{"formula": "CaIrB", "sg": "C2/m", "case": "(100) surface, 10.4 Å film", "xc": "TASK", "WF [eV]": 3.64}
{"formula": "Hf2Y2N3", "sg": "C2/m", "case": "(001) face, d_slab = 16.4 Å", "xc": "PBEsol", "WF [eV]": 3.71}
{"formula": "In2Te", "sg": "C2/m", "case": "(001) face, d_slab = 18.5 Å", "xc": "optPBE-vdW", "WF [eV]": 4.37}
{"formula": "Al5V4", "sg": "I4/mmm", "case": "(001) face, d_slab = 7.1 Å", "xc": "LDA", "WF [eV]": 4.54}
{"formula": "Ca2AuGa", "sg": "Amm2", "case": "(010) surface, 8.2 Å film", "xc": "PBEsol", "WF [eV]": 3.10}
{"formula": "Nb4ZnSi", "sg": "P4/mcc", "case": "(101) surface, 5.9 Å film", "xc": "PBEsol", "WF [eV]": 4.13}
{"formula": "RuWNb2O8", "sg": "Cmmm", "case": "(010) face, d_slab = 3.4 Å", "xc": "r²SCAN", "remark": "doubtful: a missing or small moment may come from starting with too little spin, or none", "WF [eV]": 6.60}
{"formula": "MgRhCuSn", "sg": "F-43m", "case": "(110) surface, 11.1 Å film", "xc": "r2SCAN+SOC", "WF [eV]": 4.22}
{"formula": "LaZrPd2Sb2", "sg": "P-3m1", "case": "(10-10) surface, 7.9 Å film", "xc": "HSE12", "WF [eV]": 4.28}
{"formula": "Ga8Pd6Mg", "sg": "R-3", "case": "(0001) face, d_slab = 10.3 Å", "xc": "MS-PBEl", "WF [eV]": 4.37}
{"formula": "InZnZr2", "case": "(100) thin film, t_film ≈ 11 Å, surface ∥ parent {110}_tet, Ga replacing the outermost In", "xc": "PBEsol", "WF [eV]": 3.78}
{"formula": "NiRuMo", "case": "(010) thin film, around 8 Å in thickness, indices relative to the ordered structure's axes, outermost Ni exchanged for Cu", "xc": "r²SCAN", "WF [eV]": 4.79}
{"formula": "AlGa2Pd4Ca", "sg": "R-3m", "case": "(10-10) face, d_slab = 3.7 Å", "xc": "AM05", "WF [eV]": 3.05}
{"formula": "BiSbSeTe2", "case": "Br substituting for Te (next to 3 Bi) in a sheet, 25% Br", "xc": "r²SCAN", "remark": "doubtful", "WF [eV]": 4.08}
{"formula": "Zn2YGe2", "sg": "Cmcm", "case": "(001) face, d_slab = 7.9 Å", "xc": "mBEEF", "WF [eV]": 4.03}
{"formula": "CoRh", "sg": "P2/m", "case": "(001) face, d_slab = 12.6 Å", "xc": "PBEsol", "WF [eV]": 5.11}
{"formula": "AgY2Mg", "case": "(110) thin film, ~10 Å thick, outermost Ag replaced by Cd", "xc": "r²SCAN", "WF [eV]": 3.71}
{"formula": "TcK2Cl6", "case": "(111) thin film, film thickness ~11 Å", "xc": "r²SCAN", "WF [eV]": 5.44}
{"formula": "Nb3Ta10", "sg": "P-1", "case": "(010) face, d_slab = 10.8 Å", "xc": "HSE06", "WF [eV]": 3.85}
{"formula": "BiAu2Mg", "sg": "P4/mmm", "case": "(110) face, d_slab = 12.1 Å", "xc": "PBEsol+D3", "WF [eV]": 4.31}
{"formula": "AgCaGe2", "sg": "P2_1/m", "case": "(010) face, d_slab = 8.5 Å", "xc": "vdW-DF2", "WF [eV]": 4.31}
{"formula": "Sn2PdLa8", "case": "(001) thin film, around 13 Å in thickness, indices relative to the ordered structure's axes, outermost La exchanged for Lu", "xc": "rMS-RPBEl", "WF [eV]": 3.05}
{"formula": "In3La5", "sg": "I4/mcm", "case": "(101) face, d_slab = 13.8 Å", "xc": "PBEsol", "WF [eV]": 3.25}
{"formula": "ZrSc4Mg", "sg": "P4/mmm", "case": "(101) face, d_slab = 12.4 Å", "xc": "r²SCAN", "WF [eV]": 3.29}
{"formula": "Cu4As", "sg": "I4/m", "case": "(110) face, d_slab = 12.3 Å", "xc": "HSE06", "WF [eV]": 3.93}
{"formula": "Ni3Sn2Sb", "sg": "Cmcm", "case": "(100) surface, 11.8 Å film", "xc": "HISS", "WF [eV]": 4.69}
{"formula": "In2S3", "case": "Br-on-S substitution (site 3 of 3) in a sheet, 1-in-12 replacement", "xc": "PBEsol", "remark": "doubtful", "WF [eV]": 4.31}
{"formula": "Ga3ZnCa", "sg": "I-4m2", "case": "(100) face, d_slab = 4.2 Å", "xc": "HSE12", "WF [eV]": 3.72}
{"formula": "Sr3In4Ge2", "sg": "C2/m", "case": "(110) surface, 17.2 Å film", "xc": "r²SCAN", "WF [eV]": 3.42}
{"formula": "Pd4WV", "sg": "P4/mmm", "case": "(110) face, d_slab = 5.8 Å", "xc": "PBEsol", "WF [eV]": 4.78}
{"formula": "Rh3Nb", "sg": "Pm-3m", "case": "(311) face, d_slab = 7.0 Å", "xc": "r2SCAN+rVV10", "WF [eV]": 4.36}
{"formula": "NiPt3O8", "case": "neutral Pt vacancy in a sheet, 36 atoms/cell", "xc": "PBEsol", "WF [eV]": 7.10}